formula  space group  system  functional  volume [Å3/atom]
AlGaO2S2Zn  C2  (001)-plane biaxial strain: +2%  r2SCAN meta-GGA  16.9